Calculated properties

Compound  Symmetry  Case  Theory  Remark  Result
FeCaSrGeO6  F-43m, No. 216  constrained to the SrCaFeSnO6 lattice  HSE  -  DOS within ~0.2 eV of E_F 0.194 states/eV per atom; spin polarisation near the Fermi level 42.12 %; maximum local spin moment 3.889 Bohr magnetons
cubic spinel trigermanium tetranitride  -  -0.8% equibiaxial strain in (110)  r²SCAN  -  median energy of optical transitions 8.546 eV; ΔE vs. the undeformed cell 2.662 meV per atom; average in-plane normal stress (+ tensile, − compressive) -4.862 GPa
Li7Co  Fm-3m, No. 225  -  r²SCAN  not the ground state; doubtful  softest optical mode frequency at q = 0 (negative if unstable) 107.1 cm^-1
B2 AlIr  Pm-3m, No. 221  +1.5% equibiaxial strain in (111), other strain components zero  SCAN+rVV10  doubtful  mean Fermi speed 4.138 10⁵ m/s
NiCo6Fe2Sc3  R-3m, No. 166  -  PBEsol+DMFT  -  computed electronic band gap 0.00 eV
Al2SeSCl2  Pm  +2.4% uniaxial strain along [010], other dimensions held  GW (G₀W₀@HSE06)  -  computed electronic band gap 5.85 eV
MnRaSeO6  P312, No. 149  external pressure of 6 GPa  HSE12s  -  maximum local spin moment 3.021 Bohr magnetons
CrCoS2Br2  -  ultrathin sheet, +1% uniaxial strain along the shortest lattice vector  GGA-PBEsol  -  E_vac − E_CBM 5.50 eV
WNb7  I4/mmm, No. 139  -  HSE  -  incompressibility 198 GPa
Ag6Si2O7 (silver disilicate)  P2/c, No. 13  +3% strain applied along the [010] axis  r²SCAN  -  absorption edge at α = 10 μm⁻¹ 2.210 eV; 589 nm reflectivity 18.95 %; index of refraction at 589 nm 2.464; extinction coefficient k at 589 nm 0.403; index of refraction at 193 nm 1.882; extinction coefficient k at 193 nm 0.947
ZnIn2SnAs4  I-42m  -  GGA-PBEsol  -  elastic modulus C44 38.29 GPa; Voigt-Reuss-Hill Poisson ratio ν_VRH 0.289; longitudinal sound velocity v_l (polycrystalline) 4.169 km/s; transverse elastic wave velocity in the polycrystal 2.272 km/s; Debye temperature Θ_D from the average sound velocity 252.6 K
fcc elemental iron  -  -1.5% strain along the [110] axis, no transverse cell relaxation  r²SCAN  -  ⟨d_NN⟩ 2.540 Å; maximum distance from Fe to its first-shell neighbors 2.579 Å